DFT-r2SCAN predicts that wurtzite BSb has a bulk modulus of 105 GPa.
r²SCAN+rVV10 predicts that InGaO4H2(100) (P21/m, no. 11) has a semilocal ionisation energy of 7.70 eV and a semilocal electron affinity of 4.35 eV.
r²SCAN+U predicts that Cr7IrTa8O32 (P1) has a bulk modulus of 219 GPa.
HSE06, as a correction to r²SCAN+rVV10 predicts that TiPbO4(100) (Pca21, no. 29) has an ionisation energy by HSE06 of 8.32 eV and an electron affinity by HSE06 at the most stable face of 5.82 eV.